First-principles data

Calculations on CoPtGe2Si2 (space group R-3m) (on the lattice of CoNiGe2Si2) with r2SCAN+rVV10 yield a density of states within about 0.2 eV of the Fermi level of 0.162 states/eV per atom.